Calculated properties

Within PET-OMat-S (machine-learned potential), FePtCo (space group P3m1) is found to have a single-crystal elastic constant C11 of 282.4 GPa, a single-crystal elastic constant C12 of 115.6 GPa, a single-crystal elastic constant C13 of 132.1 GPa, a single-crystal elastic constant C33 of 318.4 GPa and a single-crystal elastic constant C44 of 4.83 GPa.
Experiment gives PbZrO3 (Pm-3m) a C11 of 180.3 GPa (cubic perovskite, single crystal, paraelectric phase, softened close to the antiferroelectric transition temperature, Brillouin light scattering). cubic PbZrO$_3$ (space group Pm$\bar{3}$m) was studied in GGA-PBE (remark: doubtful), where its single-crystal elastic constant C11 equals 294.6 GPa, its Poisson's ratio (Voigt–Reuss–Hill average) equals 0.286 and its longitudinal acoustic velocity (polycrystalline average) equals 5.764 km/s.
PbZnS$_2$ (space group P3m1) was studied in LDA, where its single-crystal elastic constant C11 equals 74.63 GPa, its single-crystal elastic constant C12 equals 34.72 GPa, its single-crystal elastic constant C13 equals 29.54 GPa, its single-crystal elastic constant C33 equals 81.21 GPa and its single-crystal elastic constant C44 equals -44.26 GPa.
Within PET-OMAD-S (machine-learned potential), AuAgZn$_6$ (space group R$\bar{3}$m) is found to have a single-crystal elastic constant C11 of 143.8 GPa, a single-crystal elastic constant C12 of 93.11 GPa, a single-crystal elastic constant C13 of 74.80 GPa, a single-crystal elastic constant C33 of 162.8 GPa and a single-crystal elastic constant C44 of 6.20 GPa.
Within GGA-PBEsol, CdTiO$_3$ (space group R3c) (lattice fixed to that of CdZrO$_3$) is found to have a single-crystal elastic constant C11 of 142.5 GPa, a single-crystal elastic constant C12 of 65.42 GPa, a single-crystal elastic constant C13 of 2.88 GPa, a single-crystal elastic constant C33 of 78.59 GPa and a single-crystal elastic constant C44 of 7.61 GPa.
Au$_3$Ag$_2$Cu$_2$Sn$_2$ (space group P3m1) was studied in MACE-MPA-0 (machine-learned potential), where its single-crystal elastic constant C11 equals 112.6 GPa, its single-crystal elastic constant C12 equals 90.92 GPa, its single-crystal elastic constant C13 equals 68.76 GPa, its single-crystal elastic constant C33 equals 106.8 GPa and its single-crystal elastic constant C44 equals 1.71 GPa.
Within GGA-PBEsol, Ta (space group Fm$\bar{3}$m) (remark: doubtful: the cell is unstable against strain in DFT) is found to have a single-crystal elastic constant C11 of 108.3 GPa, a single-crystal elastic constant C12 of 248.6 GPa and a single-crystal elastic constant C44 of 53.46 GPa.
Pd$_2$Pt$_2$GeSi (space group P$\bar{6}$m2) was studied in PET-OMat-S (machine-learned potential), where its single-crystal elastic constant C11 equals 146.0 GPa, its single-crystal elastic constant C12 equals 277.1 GPa, its single-crystal elastic constant C13 equals 146.0 GPa, its single-crystal elastic constant C33 equals 191.0 GPa and its single-crystal elastic constant C44 equals 30.63 GPa.
Within PET-OMat-S (machine-learned potential), face-centered cubic W (remark: doubtful: the cell is unstable against strain in DFT) is found to have a single-crystal elastic constant C11 of 74.42 GPa, a single-crystal elastic constant C12 of 373.5 GPa and a single-crystal elastic constant C44 of -64.74 GPa.
Within PET-OMAD-S (machine-learned potential), TiO$_2$ (space group P4$_2$/nmc) (remark: doubtful: the cell is unstable against strain in DFT) is found to have a single-crystal elastic constant C11 of 292.4 GPa, a single-crystal elastic constant C12 of 321.8 GPa, a single-crystal elastic constant C13 of 66.69 GPa, a single-crystal elastic constant C33 of 193.0 GPa and a single-crystal elastic constant C44 of -169.5 GPa.
Within PET-MAD-S 1.6 (machine-learned potential), TiPd4AuZn2 (space group R-3m) is found to have a single-crystal elastic constant C11 of 205.5 GPa, a single-crystal elastic constant C12 of 128.5 GPa, a single-crystal elastic constant C13 of 95.63 GPa, a single-crystal elastic constant C33 of 202.2 GPa and a single-crystal elastic constant C44 of 19.85 GPa.
InAgO (space group P4/mmm) was studied in SevenNet-0 (machine-learned potential) (remark: doubtful: it relaxed to a cell whose proportions differ from the given one's by over 8%), where its single-crystal elastic constant C11 equals 97.97 GPa, its single-crystal elastic constant C12 equals 91.73 GPa, its single-crystal elastic constant C13 equals 33.74 GPa, its single-crystal elastic constant C33 equals 152.0 GPa and its single-crystal elastic constant C44 equals 5.79 GPa.
MoNi (space group P4/mmm) was studied in MACE-MPA-0 (machine-learned potential), where its single-crystal elastic constant C11 equals 342.5 GPa, its single-crystal elastic constant C12 equals 185.0 GPa, its single-crystal elastic constant C13 equals 194.3 GPa, its single-crystal elastic constant C33 equals 325.1 GPa and its single-crystal elastic constant C44 equals 83.75 GPa.
NaBrF$_2$ (space group R$\bar{3}$m) was studied in PET-MAD-S 1.6 (machine-learned potential) (remark: doubtful: the cell is unstable against strain in DFT), where its single-crystal elastic constant C11 equals -341.5 GPa, its single-crystal elastic constant C12 equals 365.6 GPa, its single-crystal elastic constant C13 equals 19.88 GPa, its single-crystal elastic constant C33 equals 149.0 GPa and its single-crystal elastic constant C44 equals -349.7 GPa.
Within rev-vdW-DF2, BaO (space group P4/nmm) (remark: doubtful: the cell is unstable against strain in DFT) is found to have a single-crystal elastic constant C11 of 62.76 GPa, a single-crystal elastic constant C12 of 111.2 GPa, a single-crystal elastic constant C13 of 7.36 GPa, a single-crystal elastic constant C33 of 55.12 GPa and a single-crystal elastic constant C44 of 14.51 GPa.
Within GGA-PBEsol, LuTlTe$_2$ (space group I4/mcm) (remark: doubtful: the cell is unstable against strain in DFT) is found to have a single-crystal elastic constant C11 of 35.83 GPa, a single-crystal elastic constant C12 of 9.04 GPa, a single-crystal elastic constant C13 of 14.83 GPa, a single-crystal elastic constant C33 of 71.33 GPa and a single-crystal elastic constant C44 of -14.53 GPa.